compound  symmetry  functional  result
Pa2GeO6  #11  r2SCAN+rVV10  bulk modulus 131 GPa
PbAlSbO6  #149  r2SCAN+rVV10  shear modulus G 37 GPa; E-modulus 94 GPa